PtS₂Se₂Sn [P2/m, #10]
functional: LDA
K0: 47 GPa